{"compound": "InAs", "space_group": "F-43m", "system": "in tension along [110], other stresses relaxed", "method": "r2SCAN meta-GGA", "distance between the In-As neighbours that the load stretches most (at 12.5% tensile strain) [Å]": 2.759, "distance between the In-As neighbours that the load stretches most (at 15% tensile strain) [Å]": 2.785, "distance between the In-As neighbours that the load stretches most (at 17.5% tensile strain) [Å]": 2.812, "distance between the In-As neighbours that the load stretches most (at 20% tensile strain) [Å]": 2.839, "distance between the In-As neighbours that the load stretches most (at 22.5% tensile strain) [Å]": 2.864, "distance between the In-As neighbours that the load stretches most (at 25% tensile strain) [Å]": 2.885}